DFT results

Ag$_{2}$F$_{6}$Li (C2/c) by r2SCAN meta-GGA -> energy of formation -1.66 eV per atom
GaMoNbO$_{7}$ (Cm) by r2SCAN+rVV10 -> net moment 0.00 μB per atom
CuO$_{5}$Sr$_{4}$ (C2/m) by r2SCAN meta-GGA -> energy of formation -2.42 eV per atom
(1 0 0) Ga$_{2}$S$_{8}$V$_{5}$ surface (P1) by r2SCAN meta-GGA -> surface energy 0.71 J/m²
Ca$_{2}$ClFO (I$\bar{4}$m2) by TASK -> theoretical excess of the least direct gap over the band gap in TASK 0.25 eV
(0 1 0) CrIrO$_{5}$ surface (C2) by r2SCAN meta-GGA -> surface energy 0.73 J/m²
Sr2AlOsO6 (Fm-3m) by r2SCAN meta-GGA -> volume 11.5 Å³ per atom
BiCl$_{5}$Sn (Pca2$_{1}$) by r2SCAN+rVV10 -> net moment 0.00 μB per atom
BeRbSb (Cmce) by r2SCAN meta-GGA -> volume 35.2 Å³ per atom
Ni$_{2}$O$_{5}$Si (P2$_{1}$/c) by r2SCAN+U -> density 4.73 g/cm³, energy above competing phases 148 meV/atom, states at Fermi level 0.05 per eV per atom
SSeZn$_{2}$ (I$\bar{4}$2d) by DD-RSH-CAM with spin-orbit coupling -> theoretical band gap 3.47 eV
H$_{8}$N$_{2}$O$_{3}$Re (P1) by r2SCAN+rVV10 (remark: the magnetic order is undecided) -> largest atomic moment 0.90 μB, magnetisation 0.00 T
Ca$_{2}$In$_{2}$N$_{4}$Sr (Pnnm) by r2SCAN meta-GGA -> net moment 0.00 μB per atom
BiFeO$_{5}$Si (C2/c) by HSE06 hybrid DFT -> volume 11.9 Å³ per atom
WO2 (C2/c) by r2SCAN+U -> density 9.11 g/cm³ [experiment: WO2 (P21/c): density 11 g/cm³]
Pr2Co2Al (C2/c) by r2SCAN meta-GGA -> energy of formation -0.12 eV per atom